Computed values

According to r2SCAN shifted to the HSE06 gap, BaY3F11 (space group No. 2) has a static index of refraction (electronic only) of 1.55, a high-frequency dielectric constant of 2.40, an index of refraction at 589 nm of 1.56, a long-wavelength birefringence of 0.017, a refractive-index anisotropy at 589 nm of 0.017 and a constringence of 98. According to r2SCAN shifted to the HSE06 gap, Sc6IrO12 (space group R-3) has a static index of refraction (electronic only) of 2.32, a high-frequency dielectric constant of 5.40, an index of refraction at 589 nm of 2.60, a long-wavelength birefringence of 0.025, a refractive-index anisotropy at 589 nm of 0.107 and a photon energy at which the direct absorption coefficient reaches 1 μm⁻¹ of 2.21 eV. According to r2SCAN shifted to the HSE06 gap, KLi2SiF8 (space group P-1) has a static index of refraction (electronic only) of 1.39, a high-frequency dielectric constant of 1.93, an index of refraction at 589 nm of 1.40, a long-wavelength birefringence of 0.146, a refractive-index anisotropy at 589 nm of 0.170 and a constringence of 41. According to r2SCAN shifted to the HSE06 gap, Li4ZrF8 (space group Pnma) has a static index of refraction (electronic only) of 1.48, a high-frequency dielectric constant of 2.19, an index of refraction at 589 nm of 1.49, a long-wavelength birefringence of 0.004, a refractive-index anisotropy at 589 nm of 0.005 and a constringence of 91. At the r2SCAN+U+rVV10 shifted to the HSE06 gap level, TlMnSbI6 (space group No. 149) shows a static index of refraction (electronic only) of 2.46, a high-frequency dielectric constant of 6.08, an index of refraction at 589 nm of 2.76, a long-wavelength birefringence of 0.042, a refractive-index anisotropy at 589 nm of 0.069 and a photon energy at which the direct absorption coefficient reaches 1 μm⁻¹ of 2.77 eV. At the r2SCAN shifted to the HSE06 gap level, BaSi2O2N2 (space group No. 60) shows a static index of refraction (electronic only) of 1.86, a high-frequency dielectric constant of 3.44, an index of refraction at 589 nm of 1.88, a long-wavelength birefringence of 0.034, a refractive-index anisotropy at 589 nm of 0.035 and a constringence of 53. According to r2SCAN+rVV10 shifted to the HSE06 gap, NdUH2Br4 (space group No. 187) has a static index of refraction (electronic only) of 2.10, a high-frequency dielectric constant of 4.41, an index of refraction at 589 nm of 2.23, a long-wavelength birefringence of 0.136, a refractive-index anisotropy at 589 nm of 0.247 and a photon energy at which the direct absorption coefficient reaches 1 μm⁻¹ of 2.27 eV. According to r2SCAN shifted to the HSE06 gap, BaUSi2O8 (space group No. 63) has a static index of refraction (electronic only) of 1.73, a high-frequency dielectric constant of 2.99, an index of refraction at 589 nm of 1.75, a long-wavelength birefringence of 0.093, a refractive-index anisotropy at 589 nm of 0.092 and a constringence of 48. According to r2SCAN shifted to the HSE06 gap, SrTi(BO3)2 (space group No. 148) has a static index of refraction (electronic only) of 1.87, a high-frequency dielectric constant of 3.49, an index of refraction at 589 nm of 1.91, a long-wavelength birefringence of 0.113, a refractive-index anisotropy at 589 nm of 0.124 and a constringence of 29. According to r2SCAN+rVV10 shifted to the HSE06 gap, BaAl2Te4 (space group No. 97) has a static index of refraction (electronic only) of 2.53, a high-frequency dielectric constant of 6.41, an index of refraction at 589 nm of 2.73, a long-wavelength birefringence of 0.163, a refractive-index anisotropy at 589 nm of 0.212 and a photon energy at which the direct absorption coefficient reaches 1 μm⁻¹ of 3.15 eV. According to r2SCAN shifted to the HSE06 gap, Na3(CO3)Cl (space group R-3c) has a static index of refraction (electronic only) of 1.53, a high-frequency dielectric constant of 2.35, an index of refraction at 589 nm of 1.55, a long-wavelength birefringence of 0.090, a refractive-index anisotropy at 589 nm of 0.095 and a constringence of 60. According to r2SCAN+rVV10 shifted to the HSE06 gap, KLiSnS2 (space group C2/m) has a static index of refraction (electronic only) of 2.21, a high-frequency dielectric constant of 4.88, an index of refraction at 589 nm of 2.37, a long-wavelength birefringence of 0.125, a refractive-index anisotropy at 589 nm of 0.140 and a photon energy at which the direct absorption coefficient reaches 1 μm⁻¹ of 2.55 eV. According to r2SCAN shifted to the HSE06 gap, MgZnSnO4 (space group No. 74) has a static index of refraction (electronic only) of 1.85, a high-frequency dielectric constant of 3.42, an index of refraction at 589 nm of 1.88, a long-wavelength birefringence of 0.037, a refractive-index anisotropy at 589 nm of 0.039 and a constringence of 35. According to r2SCAN+rVV10 shifted to the HSE06 gap, Cd2ZnSe3 (space group No. 44) has a static index of refraction (electronic only) of 2.49, a high-frequency dielectric constant of 6.20, an index of refraction at 589 nm of 2.73, a long-wavelength birefringence of 0.013, a refractive-index anisotropy at 589 nm of 0.044 and a photon energy at which the direct absorption coefficient reaches 1 μm⁻¹ of 1.77 eV. According to r2SCAN+U+rVV10 shifted to the HSE06 gap, Ti3ICl7 (space group No. 8) has a static index of refraction (electronic only) of 2.19, a high-frequency dielectric constant of 4.80, an index of refraction at 589 nm of 1.92, a long-wavelength birefringence of 0.589, a refractive-index anisotropy at 589 nm of 0.742 and a photon energy at which the direct absorption coefficient reaches 1 μm⁻¹ of 1.25 eV. At the r2SCAN shifted to the HSE06 gap level, SrGa2SnO6 (space group No. 148) shows a static index of refraction (electronic only) of 1.78, a high-frequency dielectric constant of 3.15, an index of refraction at 589 nm of 1.80, a long-wavelength birefringence of 0.050, a refractive-index anisotropy at 589 nm of 0.053 and a constringence of 45. According to r2SCAN shifted to the HSE06 gap, K2Zn(SeO4)2·6H2O (space group No. 14) has a static index of refraction (electronic only) of 1.55, a high-frequency dielectric constant of 2.39, an index of refraction at 589 nm of 1.56, a long-wavelength birefringence of 0.011, a refractive-index anisotropy at 589 nm of 0.011 and a constringence of 64. In the lab, it shows a size of the birefringence of 0.0214 (monoclinic Tutton's salt, single crystal, at 589 nm). At the r2SCAN+rVV10 shifted to the HSE06 gap level, C6H8N2O2 (space group No. 14) shows a static index of refraction (electronic only) of 1.91, a high-frequency dielectric constant of 3.67, an index of refraction at 589 nm of 2.06, a long-wavelength birefringence of 0.727, a refractive-index anisotropy at 589 nm of 0.971 and a photon energy at which the direct absorption coefficient reaches 1 μm⁻¹ of 3.20 eV. According to r2SCAN shifted to the HSE06 gap, hexagonal CaH2 has a static index of refraction (electronic only) of 2.10, a high-frequency dielectric constant of 4.43, an index of refraction at 589 nm of 2.21, a long-wavelength birefringence of 0.108, a refractive-index anisotropy at 589 nm of 0.146 and a photon energy at which the direct absorption coefficient reaches 1 μm⁻¹ of 3.44 eV. At the r2SCAN shifted to the HSE06 gap level, Li5PuO5 (space group No. 12) shows a static index of refraction (electronic only) of 1.86, a high-frequency dielectric constant of 3.45, an index of refraction at 589 nm of 1.90, a long-wavelength birefringence of 0.063, a refractive-index anisotropy at 589 nm of 0.070 and a constringence of 28. At the r2SCAN shifted to the HSE06 gap + SOC level, Cs2PbAt2Cl2 (space group No. 139) shows a static index of refraction (electronic only) of 2.09, a high-frequency dielectric constant of 4.35, an index of refraction at 589 nm of 2.29, a long-wavelength birefringence of 0.316, a refractive-index anisotropy at 589 nm of 0.624 and a photon energy at which the direct absorption coefficient reaches 1 μm⁻¹ of 1.87 eV. At the r2SCAN shifted to the HSE06 gap level, Rb2PbHf3O8 (space group No. 160) shows a static index of refraction (electronic only) of 1.91, a high-frequency dielectric constant of 3.63, an index of refraction at 589 nm of 1.95, a long-wavelength birefringence of 0.118, a refractive-index anisotropy at 589 nm of 0.128 and a constringence of 31. At the r2SCAN+U+rVV10 shifted to the HSE06 gap level, MnCl2·2H2O (space group No. 12) shows a static index of refraction (electronic only) of 1.66, a high-frequency dielectric constant of 2.77, an index of refraction at 589 nm of 1.68, a long-wavelength birefringence of 0.085, a refractive-index anisotropy at 589 nm of 0.091 and a constringence of 48. Experiment gives it a refractive index of 1.584 (at 589 nm, least principal value, 293 K). At the r2SCAN shifted to the HSE06 gap + SOC level, UO2Br2 (space group No. 62) shows a static index of refraction (electronic only) of 2.15, a high-frequency dielectric constant of 4.61, an index of refraction at 589 nm of 2.49, a long-wavelength birefringence of 0.356, a refractive-index anisotropy at 589 nm of 0.813 and a photon energy at which the direct absorption coefficient reaches 1 μm⁻¹ of 2.30 eV.